Computed values

Task: estimate the DFT-PBEsol result for trigonal Cr₂TiW₂N₅ (P3m1, #156).
Answer: N(E) within ~0.4 eV of EF 0.610 states/eV per atom

Q: What does optPBE-vdW give for triclinic SnGe₁₁ (P1, #1)?
A: The N(E) within ~0.4 eV of EF is 0.046 states/eV per atom.

Q: What does DFT-PBEsol give for a neutral As vacancy in Pt5GaAs (P4/mmm) (28-atom cell)?
A: The N(E) within ~0.4 eV of EF is 0.575 states/eV per atom.

Task: estimate the HISS result for tetragonal WPtCu (P4/nmm, #129).
Answer: N(E) within ~0.4 eV of EF 0.269 states/eV per atom

Q: What does DFT-HSE06 give for tetragonal TiNb₂Pt (P4₂/mmc, #131)?
A: The N(E) within ~0.4 eV of EF is 0.545 states/eV per atom.

Task: estimate the DFT-HSE06 result for La2NiSb (Pnma).
Answer: N(E) within ~0.4 eV of EF 0.610 states/eV per atom

Task: estimate the DFT-HSE06 result for Ru substituting for Rh (5-fold site) in HfRh6Si4 (P-6m2) (1 in 18).
Answer: N(E) within ~0.4 eV of EF 0.265 states/eV per atom

Q: What does BEEF-vdW give for neutral carbon at an interstitial site in rhombohedral MgAg₃Ga₃ (R3̄, #148) (28-site supercell)?
A: The N(E) within ~0.4 eV of EF is 0.307 states/eV per atom.